HISS run on threefold-coordinated Si atom with one dangling bond and three C neighbours, near the interface between SiO2 and the polar (0001) and (000-1) faces of 4H-SiC (model no. 3), 0.6 Å into the 4H-SiC from interface 1, the Si face, (0001), of 4H-SiC against SiO2, total charge 0, reaction: Si• + HF → Si-F + H (remark: one path at one site in one model; the released atom ends up bonded, not free; not checked against measurements) finished: forward energy barrier = 1.28 eV, reverse barrier = 4.17 eV, total-energy change from initial to final state = -2.89 eV
RPBE run on O vacancy close to the Ge(001)/GeO2 interface, 0.6 Å into the amorphous GeO2 from interface 1, total charge 0, reaction: among the atoms of Ge-Ge + NH3, a step that breaks N-H and forms Ge-H (remark: one path at one site in one model; a more direct path may be much lower; an end point may not be fully relaxed; the path dips below its start; not checked against measurements) finished: forward energy barrier = 0.42 eV